Calculated properties

According to r²SCAN, Ni₁₀MgLa (Pmmm) has a net magnetic moment μ of 0.39 Bohr magnetons per atom.
According to r²SCAN, ZnPt₈Ni₂ (C2/m) has a net magnetic moment μ of 0.33 Bohr magnetons per atom.
At the r²SCAN+rVV10 level, CeIrI (P-3m1) shows a net magnetic moment μ of 0.00 Bohr magnetons per atom.
According to r²SCAN+U, PuAcCs₂O₆ (Fm-3m) has a net magnetic moment μ of 0.00 Bohr magnetons per atom.
According to r²SCAN+U, PaFe₂F₁₁ (Ibam) has a net magnetic moment μ of 0.00 Bohr magnetons per atom.
At the r²SCAN level, GaIrNi₃ (P2₁/c) shows a net magnetic moment μ of 0.36 Bohr magnetons per atom.
At the r²SCAN+U level, CuMn5(PO4)6 (P1) shows a net magnetic moment μ of 0.50 Bohr magnetons per atom.
At the r²SCAN level, TaMnGa (Imma) shows a net magnetic moment μ of 0.00 Bohr magnetons per atom.